Computed values

## tetragonal Sc$_{4}$ZnIn$_{3}$ (P4/mmm, #123)
r2SCAN results
K$_{0}$: 74 GPa

## Ba2ZnO3 (C2/c)
Boltzmann equation in r²SCAN results
off-diagonal share of the lattice thermal conductivity at 300 K from r2SCAN Boltzmann transport: 20.53 %
max/min LTC anisotropy at 300 K (DFT-r2SCAN + BTE): 1.22
minimum over directions of the lattice thermal conductivity κ$_{l}$ at 300 K from r2SCAN Boltzmann transport: 1.79 W/m-K
mean relative phonon linewidth at 300 K (BTE, r2SCAN): 4.07 %
κ$_{l}$,avg at T = 300 K (r²SCAN): 1.94 W/m-K

## rhombohedral Mn$_{2}$AlCr$_{3}$S$_{8}$ (R$\bar{3}$m, #166)
r2SCAN results
G-modulus: 38 GPa
elastic modulus (E): 101 GPa

## monoclinic RbAgHfTe$_{3}$ (P2$_{1}$/m, #11)
r2SCAN results
K$_{0}$: 23 GPa

## HgTe (F-43m), (110) surface
r²SCAN+rVV10 results
E$_{surf}$: 0.26 J/m²

## Cu2CdSiSe4 (I-42m)
DD-RSH-CAM with spin-orbit coupling results
theoretical smallest vertical gap relative to the band gap E$_{g}$, both from DD-RSH-CAM: 0.00 eV

## Ba3(AsO4)2 (R-3m)
r2SCAN results
BTE-calculated LTC along the a axis at 300 K using r2SCAN: 1.34 W/m-K
b-axis κ$_{l}$ at T = 300 K obtained by solving the BTE with the r²SCAN functional: 1.34 W/m-K
c-axis lattice thermal conductivity at 300 K from the Boltzmann transport equation with r2SCAN: 1.65 W/m-K
phonon mean free path at 50% cumulative lattice thermal conductivity at 300 K (BTE, r2SCAN): 7.7 nm
average lattice thermal conductivity κ$_{L}$ at 300 K without isotope scattering (Boltzmann transport equation, r2SCAN): 1.44 W/m-K
fractional four-phonon contribution to the inverse lifetime of heat-carrying phonons at 300 K from Boltzmann transport theory at the r2SCAN level: 25.0 %

## tetragonal LiBe$_{2}$GaTe$_{4}$ (I$\bar{4}$2m, #121)
DD-r²SCANH with spin-orbit coupling results
theoretical bandgap: 2.06 eV